Computed values

hexagonal TaKSe₂ (P-6m2, no. 187); DFT-r2SCAN; calculated density 6.928 g/cm³; ⟨d_NN⟩ 2.772 angstrom; a-axis lattice constant 3.599 angstrom; unit cell dimension c 8.075 angstrom; average nearest-neighbor distance at the 6-coordinate K site 3.191 angstrom
tetragonal NiRuGe (P4/nmm, no. 129); DFT-r2SCAN; calculated density 9.796 g/cm³; ⟨d_NN⟩ 2.406 angstrom; a-axis lattice constant 3.575 angstrom; unit cell dimension c 6.164 angstrom; average nearest-neighbor distance at the 13-coordinate Ru site 2.812 angstrom
monoclinic HgPb₃STe₃ (Pm, no. 6); DFT-HSE06; calculated density 6.731 g/cm³; ⟨d_NN⟩ 2.861 angstrom; a-axis lattice constant 6.631 angstrom; length of lattice vector b 4.739 angstrom; unit cell dimension c 9.711 angstrom; β (conventional cell) 90.52 degrees
orthorhombic NbHfN₂ (Pmmn, no. 59); DFT-r2SCAN; calculated density 11.05 g/cm³; ⟨d_NN⟩ 2.192 angstrom; a-axis lattice constant 3.158 angstrom; length of lattice vector b 4.472 angstrom; unit cell dimension c 6.369 angstrom; average nearest-neighbor distance at the 6-coordinate Nb site 2.267 angstrom
trigonal Ti₆P (P-31m, no. 162); DFT-r2SCAN; calculated density 4.273 g/cm³; ⟨d_NN⟩ 2.358 angstrom; a-axis lattice constant 5.251 angstrom; unit cell dimension c 5.178 angstrom; average nearest-neighbor distance at the 6-coordinate P site 2.358 angstrom
monoclinic GaSc₅N₆ (P2/m, no. 10); DFT-r2SCAN; calculated density 4.729 g/cm³; ⟨d_NN⟩ 2.210 angstrom; a-axis lattice constant 5.476 angstrom; length of lattice vector b 3.150 angstrom; unit cell dimension c 7.706 angstrom; β (conventional cell) 90.69 degrees
orthorhombic Al₃Pd₃Ag (Imm2, no. 44); DFT-r2SCAN; calculated density 7.994 g/cm³; ⟨d_NN⟩ 2.583 angstrom; a-axis lattice constant 2.983 angstrom; length of lattice vector b 3.548 angstrom; unit cell dimension c 19.95 angstrom; mean Ag–neighbor distance (12 nearest neighbors) 2.880 angstrom
monoclinic Ag₄Hf₄ScY₃ (Cm, no. 8); DFT-r2SCAN; calculated density 8.918 g/cm³; ⟨d_NN⟩ 2.988 angstrom; a-axis lattice constant 6.705 angstrom; length of lattice vector b 10.14 angstrom; unit cell dimension c 8.154 angstrom; β (conventional cell) 101.9 degrees
hexagonal WNb₄C₂N₃ (P-6m2, no. 187); DFT-r2SCAN; calculated density 9.480 g/cm³; ⟨d_NN⟩ 2.218 angstrom; a-axis lattice constant 2.963 angstrom; unit cell dimension c 14.32 angstrom; average nearest-neighbor distance at the 6-coordinate W site 2.198 angstrom
Ti2HfMoC4 (P2/m); DFT-r2SCAN; calculated density 8.107 g/cm³; ⟨d_NN⟩ 2.181 angstrom; a-axis lattice constant 5.390 angstrom; length of lattice vector b 3.116 angstrom; unit cell dimension c 5.402 angstrom; β (conventional cell) 109.2 degrees
cubic GaIrHfMg (F-43m, no. 216); DFT-r2SCAN; calculated density 11.94 g/cm³; ⟨d_NN⟩ 2.759 angstrom; a-axis lattice constant 6.371 angstrom; average nearest-neighbor distance at the 8-coordinate Ga site 2.759 angstrom
rhombohedral Y₂GeBr₂ (R-3m, no. 166); r²SCAN+D3(BJ); calculated density 4.742 g/cm³; ⟨d_NN⟩ 2.895 angstrom; a-axis lattice constant 4.116 angstrom; unit cell dimension c 29.37 angstrom; average nearest-neighbor distance at the 6-coordinate Ge site 2.858 angstrom
Ca2GeSe3 (P-3m1); DFT-r2SCAN; calculated density 4.288 g/cm³; ⟨d_NN⟩ 2.915 angstrom; a-axis lattice constant 4.141 angstrom; unit cell dimension c 10.16 angstrom; average nearest-neighbor distance at the 6-coordinate Ge site 2.879 angstrom
tetragonal Zn₃Au₄Hf (P4/mmm, no. 123); DFT-r2SCAN; calculated density 14.46 g/cm³; ⟨d_NN⟩ 2.770 angstrom
Al5P2As3 (I-4m2); DFT-r2SCAN; calculated density 3.200 g/cm³; ⟨d_NN⟩ 2.417 angstrom; a-axis lattice constant 3.958 angstrom; unit cell dimension c 27.94 angstrom; average nearest-neighbor distance at the 4-coordinate Al site 2.422 angstrom
tetragonal LiY₂Sb₄ (P-4m2, no. 115); DFT-r2SCAN; calculated density 6.187 g/cm³; ⟨d_NN⟩ 2.886 angstrom; a-axis lattice constant 4.321 angstrom; unit cell dimension c 9.658 angstrom; average nearest-neighbor distance at the 4-coordinate Li site 2.577 angstrom
cubic LuNa₃O₃ (Pm-3m, no. 221); DFT-r2SCAN; calculated density 5.032 g/cm³; ⟨d_NN⟩ 2.292 angstrom; a-axis lattice constant 4.584 angstrom; average nearest-neighbor distance at the 6-coordinate Lu site 2.292 angstrom
Zn4SSe2Te (Amm2); DFT-r2SCAN; calculated density 5.150 g/cm³; ⟨d_NN⟩ 2.419 angstrom; a-axis lattice constant 4.044 angstrom; length of lattice vector b 8.087 angstrom; unit cell dimension c 11.42 angstrom; mean Zn–neighbor distance (4 nearest neighbors) 2.478 angstrom
In4P2NSb (Pmm2); DFT-r2SCAN; calculated density 5.531 g/cm³; ⟨d_NN⟩ 2.406 angstrom; a-axis lattice constant 4.100 angstrom; length of lattice vector b 8.374 angstrom; unit cell dimension c 5.744 angstrom; mean N–neighbor distance (4 nearest neighbors) 2.252 angstrom
orthorhombic ZrClBr₂ (Ama2, no. 40); r²SCAN+D3(BJ); calculated density 4.013 g/cm³; ⟨d_NN⟩ 2.623 angstrom; a-axis lattice constant 6.142 angstrom; length of lattice vector b 6.726 angstrom; unit cell dimension c 11.48 angstrom; mean Cl–neighbor distance (2 nearest neighbors) 2.556 angstrom
hexagonal Be₂Li₂PAs (P-6m2, no. 187); DFT-r2SCAN; calculated density 2.579 g/cm³; ⟨d_NN⟩ 2.361 angstrom; a-axis lattice constant 3.691 angstrom; unit cell dimension c 7.521 angstrom; average nearest-neighbor distance at the 12-coordinate Li site 2.842 angstrom
hexagonal Ir₃Ru₃MoTa (P-6m2, no. 187); DFT-r2SCAN; calculated density 16.68 g/cm³; ⟨d_NN⟩ 2.706 angstrom; a-axis lattice constant 5.498 angstrom; unit cell dimension c 4.400 angstrom; average nearest-neighbor distance at the 12-coordinate Ir site 2.731 angstrom
MgZn4SeTe4 (R3m); DFT-HSE06; calculated density 5.064 g/cm³; ⟨d_NN⟩ 2.618 angstrom; a-axis lattice constant 4.322 angstrom; unit cell dimension c 53.22 angstrom; average nearest-neighbor distance at the 4-coordinate Mg site 2.744 angstrom
tetragonal MnTa₂Ti (P4/mmm, no. 123); DFT-r2SCAN; calculated density 12.22 g/cm³; ⟨d_NN⟩ 2.693 angstrom; a-axis lattice constant 3.067 angstrom; unit cell dimension c 6.715 angstrom; average nearest-neighbor distance at the 8-coordinate Mn site 2.640 angstrom
orthorhombic FeZr₂ (Cmcm, no. 63); DFT-PBEsol; calculated density 7.516 g/cm³; ⟨d_NN⟩ 2.616 angstrom; a-axis lattice constant 3.222 angstrom; length of lattice vector b 13.76 angstrom; unit cell dimension c 4.748 angstrom; Zr-site bond distance averaged over the first neighbor shell 3.012 angstrom
InGaAl3N5 (Imm2); DFT-r2SCAN; calculated density 4.828 g/cm³; ⟨d_NN⟩ 1.935 angstrom; a-axis lattice constant 3.191 angstrom; length of lattice vector b 3.192 angstrom; unit cell dimension c 22.66 angstrom; average nearest-neighbor distance at the 4-coordinate N site 1.960 angstrom
triclinic In₂Zn₂MgSe₆ (P1, no. 1); DFT-PBEsol; calculated density 5.030 g/cm³; ⟨d_NN⟩ 2.484 angstrom; a-axis lattice constant 7.025 angstrom; length of lattice vector b 7.026 angstrom; unit cell dimension c 7.735 angstrom; mean Zn–neighbor distance (4 nearest neighbors) 2.459 angstrom
triclinic AlGaIn₂Sb₃P (P1, no. 1); DFT-r2SCAN; calculated density 5.096 g/cm³; ⟨d_NN⟩ 2.545 angstrom; a-axis lattice constant 6.190 angstrom; length of lattice vector b 6.193 angstrom; unit cell dimension c 7.518 angstrom; mean P–neighbor distance (4 nearest neighbors) 2.499 angstrom
orthorhombic ZnZrSb₂ (Amm2, no. 38); DFT-r2SCAN; calculated density 7.381 g/cm³; ⟨d_NN⟩ 2.791 angstrom; a-axis lattice constant 4.071 angstrom; length of lattice vector b 3.914 angstrom; unit cell dimension c 11.30 angstrom; average nearest-neighbor distance at the 7-coordinate Zn site 2.841 angstrom
PtSiS3 (C2/m); r²SCAN+rVV10; calculated density 5.078 g/cm³; ⟨d_NN⟩ 2.183 angstrom; a-axis lattice constant 14.09 angstrom; length of lattice vector b 3.433 angstrom; unit cell dimension c 9.158 angstrom; β (conventional cell) 109.4 degrees
orthorhombic LaSi₃Ge₂ (Imm2, no. 44); DFT-r2SCAN; calculated density 5.187 g/cm³; ⟨d_NN⟩ 2.587 angstrom; a-axis lattice constant 3.824 angstrom; length of lattice vector b 9.768 angstrom; unit cell dimension c 6.315 angstrom; mean Ge–neighbor distance (3 nearest neighbors) 2.508 angstrom
hexagonal AlRuNb₆C₄ (P-6m2, no. 187); DFT-r2SCAN; calculated density 7.658 g/cm³; ⟨d_NN⟩ 2.293 angstrom; a-axis lattice constant 3.120 angstrom; unit cell dimension c 18.87 angstrom; Nb-site bond distance averaged over the first neighbor shell 2.208 angstrom